First-principles data

HSE06 with r2SCAN's spin-orbit shift run on YOI on PtTe2 finished: calculated band gap E_g of PtTe2 = 0.646 eV, calculated band gap E_g of YOI = 4.44 eV
HSE06 with r2SCAN's spin-orbit shift run on GaSe/MoSTe bilayer finished: calculated band gap E_g of MoSTe = 1.49 eV, calculated band gap E_g of GaSe = 2.98 eV
HSE06 with r2SCAN's spin-orbit shift run on SnSe2/phosphorene bilayer (remark: unreliable, as it has next to no gap) finished: calculated band gap E_g of phosphorene = 1.55 eV, calculated band gap E_g of SnSe2 = 1.45 eV
HSE06 with r2SCAN's spin-orbit shift run on BiOCl on SnSe2 finished: calculated band gap E_g of SnSe2 = 1.45 eV, calculated band gap E_g of BiOCl = 3.51 eV